crystal, symmetry, system, functional, remark, result
trigonal AlSnSbO₆, P-31c, substitutional Dy impurity at the Sn site, r2SCAN with HSE06 band edges, further charges may be stable, zero phonon line (electron capture at charge 0) 2.39 eV; relaxation energy (electron capture at charge 0) 1.05 eV; mean phonon energy (electron capture at charge 0) 62 meV; lower bound on the Huang Rhys factor (electron capture at charge 0) 17.1; classical barrier to nonradiative capture (electron capture at charge 0) 0.42 eV; emission peak if radiative (electron capture at charge 0) 1.33 eV
MgHg2Cd2Te5, I-4m2, "Te vacancy, site 2c at 0 0.5 0.25, in the growth that favours it most", r2SCAN+rVV10 with HSE06 band edges, -, formation energy with Fermi level in mid gap 1.27 eV
(01-1)-oriented PdAgF6 surface, P-1, "top layer F, then F and F", DFT (r2SCAN), -, surface energy 0.3 J/m2
WMoS4, P-3m1, S on Mo's site, hybrid DFT (HSE06), further charges may be stable, transition level above valence band (0/-1) 0.75 eV; transition level below conduction band (0/-1) 0.59 eV
W2O3(PO4)2, Pnma, "N on O's site, site 4c at 0.49 0.25 0.11, in the growth that favours it most", r2SCAN with HSE06 band edges, further charges may be stable, formation energy with Fermi level at valence band top (charge +3) -1.16 eV; formation energy with Fermi level at valence band top (charge +2) -0.34 eV; formation energy with Fermi level at valence band top (charge +1) 1.68 eV; formation energy with Fermi level at valence band top (charge 0) 3.90 eV; formation energy with Fermi level at valence band top (charge -1) 5.98 eV
(101)-oriented CuYOSe surface, P4/nmm, "top layer Se, then CuO, from the bulk band edges", hybrid DFT (HSE06), -, electron affinity 3.1 eV
β-GaN, -, nitrogen on the gallium site (N_Ga), hybrid DFT (HSE06), -, transition level above valence band (0/-1) 2.27 eV; transition level below conduction band (0/-1) 0.73 eV
(110)-oriented monoclinic CoBa2Si2O7 surface, -, "top layer O, then O and Si, from the bulk band edges", r2SCAN+U, -, ionization energy 5.3 eV
epsilon-MoO3, -, oxygen interstitial (O_i), hybrid DFT (HSE06), -, transition level above valence band (+1/0) 1.83 eV; transition level below conduction band (+1/0) 1.71 eV; transition level above valence band (0/-2) 3.14 eV; transition level below conduction band (0/-2) 0.41 eV
monoclinic ZrO2, P21/c, La on Zr's site next to Ti on Zr's site, hybrid DFT (HSE06), the host may rearrange around La_Zr–Ti_Zr(+2); the host may rearrange around La_Zr(+2); the host may rearrange around Ti_Zr(+2), binding energy (positive if they attract) (Fermi level at the host's own trapped hole's level) 0.32 eV
(010)-oriented TiSrSi2O7 surface, Cmcm, "top layer Sr, then 4 O, from the bulk band edges", DFT (r2SCAN), -, electron affinity 1.8 eV
ThCuTlSe3, Cmcm, "nitrogen substitutional on selenium (N_Se), crystallographic site 8f, atomic coordinates (0, 0.37, 0.57)", r2SCAN+rVV10 with HSE06 band edges, further charges may be stable, transition level above valence band (0/-1) 0.42 eV; transition level below conduction band (0/-1) 1.84 eV
Ba3B6O11F2, P21, "neutral Ba vacancy, site 2a at 0.44 0.15 0.96, Ba-rich", DFT (r2SCAN), -, formation energy 10.9 eV
(10-10)-oriented hcp Tc surface, P63/mmc, "top layer Tc, then Tc", DFT (r2SCAN), -, outer atoms move out from slab middle (Tc) -0.11 Å
(10-11)-oriented Ga3Y10Sb3 surface, P-62m, "top layer Y, then Y and Ga and, on the other side, top layer YSb, then YGa", DFT (r2SCAN), -, mean surface energy 1.15 J/m²; mean tensile surface stress averaged over directions 1.1 N/m
InBi3O6, R-3, oxygen interstitial (O_i), r2SCAN with HSE06 band edges, further charges may be stable, transition level above valence band (0/-2) 1.04 eV; transition level below conduction band (0/-2) 2.34 eV